[r²SCAN] N on O's site near the interface of SiO2 on the polar faces of GaN, 5.8 Å into the amorphous SiO2 from interface 1, the Ga face, (0001), of GaN against SiO2, at a site bonded to 2 Si, Fermi level at the VBM of GaN, against N2 molecules and O2 molecules (remark: one site in one model; not checked against measurements): ΔH_f (q = +1) = 5.23 eV, ΔH_f (q = 0) = 5.14 eV, ΔH_f (q = -1) = 7.24 eV